{"formula": "ZrNb2Sn", "sg": "Cmcm", "xc": "r²SCAN", "distance between nearest niobium atoms [angstrom]": 2.83, "shortest Nb–Sn bond length [angstrom]": 2.88, "shortest Zr–Sn bond length [angstrom]": 2.92}
{"formula": "ZrPtIn", "sg": "P-62c", "xc": "r²SCAN", "Re(ε) at 633 nm": 10, "imaginary part of the dielectric function at 633 nm": 31}
{"formula": "ScZr2Ni3Al3", "sg": "Amm2", "xc": "r²SCAN", "3p orbital population per Al atom (occupied states)": 2.5, "normalized first moment of the occupied Al 3p projected density of states about E_F [eV]": -2.84}
{"formula": "Sr2MgPt4Sn3", "sg": "P-4m2", "xc": "r²SCAN", "spectral extent of optical hyperbolicity [eV]": 0.00, "mean imaginary part of the interband dielectric function from 800 to 2500 nm": 34}
{"formula": "Sc5Zn2Bi", "sg": "I4/mcm", "xc": "r²SCAN", "electron count per formula unit in the interstitial region": 0.29}
{"formula": "C11H16N4O", "sg": "P-1", "xc": "r²SCAN", "band gap E_g neglecting spin-orbit coupling (r2SCAN) [eV]": 3.87}
{"formula": "CoSn4", "sg": "P3121", "xc": "r²SCAN", "intraband plasma frequency [eV]": 1.87, "square root of the mean-square Fermi velocity [×10⁵ m/s]": 2.83, "ρ_0λ product [×10⁻¹⁶ Ω m²]": 44.8, "minimum plasma frequency [eV]": 1.41, "largest principal plasma frequency [eV]": 2.56, "ρλ product along the best axis [×10⁻¹⁶ Ω m²]": 25.9}
{"formula": "In4Sn3O12", "sg": "P-1", "xc": "GW (G₀W₀@r²SCAN)", "calculated electronic band gap [eV]": 3.06, "lab value": "In4Sn3O12 (phase not stated): optical gap 3.5 eV (film, 1e+21 carriers per cm³, 298 K, rough value, sputtered at room temperature, degenerate n-type, optical transmission)"}